Computed values

r2SCAN+rVV10 run on fluorinated monoclinic HfO2(-111), with 18.3 F per nm², top Hf atom (originally bonded to 6 F; already out on the surface, 6.3 Å from its lattice site) carrying 4 Br (the surface has 4 F fewer), in a rebuilt form of the surface, 1.31 nm² cell (remark: a state may be metastable; the surface has many rebuilt forms, and lower ones may exist; the surface is metastable, as it has a lower form) finished: Bader charge of the Hf atom = 2.42 e, summed ligand Bader charge = -2.28 e, outward movement of the Hf atom = 0.16 Å, minimum Hf-surface bond length = 2.18 Å, number of unbroken bonds between the Hf atom and the surface = 2